DFT results

Task: estimate the r2SCAN meta-GGA result for an In atom (neighbours O at 2.02, 2.15, 2.17, 2.22 and 2.45 Å; H at 2.08 Å; nearest metal Ga at 2.97 Å; 2.08 Å from the defect) at interstitial H (charge 0; as H on metal; nearest metals Zn at 1.6 Å, In at 2.1 Å, Zn at 3.2 Å, In at 3.5 Å and Ga at 3.6 Å) in low-density amorphous InGaZnO<sub>4</sub> (4.75 g/cm³) (remark: a learned potential made the glass; the structure isn't a minimum in HSE06; this method's Ga and In couplings were 30 to 70% too small in two measured radicals; the isotropic part lacks core polarization; this form is never the stable one in HSE06).
Answer: isotropic hyperfine interaction with the indium-115 nucleus -244 MHz, ¹¹⁵In HFCC (smallest-magnitude principal component) -223 MHz, principal ¹¹⁵In hyperfine coupling constant of intermediate magnitude -249 MHz and ¹¹⁵In HFCC (largest-magnitude principal component) -260 MHz